DFT results

* amorphous Ta2O5 with 4.7 OH per nm², surface O atom (bonded to 2 H and Ta; donating an H bond to O; 2.3 Å below the adsorbate-free surface's top heavy atom) beside the adsorbed product of the step O-Zr(C5H5)(NMe2)2* + H2O → O-Zr(C5H5)(NMe2)(OH)* + HNMe2 (earlier: ZrCp(NMe2)3 binds at O-H and loses NMe2 as HNMe2), coverage 0.79 per nm²: PBEsol ΔSCF on r²SCAN+rVV10 geometries (remark: its lab check passed, but had no case like this; one small patch, and a learned potential made the glass; the surface is metastable, as it has a lower form; the product may have lower forms) core-level O 1s binding energy (from the vacuum level of the adsorbate-free surface, calibrated to one measured line) 538.63 eV, core-level O 1s binding-energy shift (relative to the substrate's own line) 3.29 eV